{"formula": "SrBeSbH", "sg": "No. 156", "case": "(11-20) facet, 8.4 Å film", "xc": "HSE06 hybrid DFT", "surface energy [J/m²]": 0.75}
{"formula": "pilsenite (Bi4Te3)", "case": "(11-20) facet, 4.5 Å film", "xc": "PET-OMAD-S+D3(BJ) (machine-learned potential)", "surface energy [J/m²]": 0.64}
{"formula": "MgIrZn", "sg": "I4mm", "case": "(110) surface, 4.4 Å film", "xc": "DFT (PBEsol)", "surface energy [J/m²]": 1.47}
{"formula": "Ca5PdAg4", "sg": "No. 123", "case": "(1 0 1) facet, 3.5 Å film", "xc": "r2SCAN+D3(BJ)", "remark": "doubtful: it includes the strain energy of another functional's geometry", "surface energy [J/m²]": 0.98}
{"formula": "Au2AgSn4", "sg": "R-3m", "case": "(10-11) surface, 3.9 Å film", "xc": "r2SCAN meta-GGA", "surface energy [J/m²]": 0.42}
{"formula": "TiRh5Ga4", "sg": "No. 123", "case": "(1 0 1) facet, 11.5 Å film", "xc": "OFR2", "remark": "doubtful: it includes the strain energy of another functional's geometry", "surface energy [J/m²]": 2.17}
{"formula": "RuCu", "sg": "No. 187", "case": "(11-20) facet, 3.9 Å film", "xc": "SOGGA", "remark": "doubtful: it includes the strain energy of another functional's geometry", "surface energy [J/m²]": 2.65}
{"formula": "Fe3Al2", "sg": "No. 43", "case": "(0 1 0) facet, 12.3 Å film", "xc": "DFT (PBEsol)", "remark": "doubtful: the cells may differ in a second way, such as a distortion that only some of them made, so their differences needn't come from the stated change", "surface energy [J/m²]": 2.03}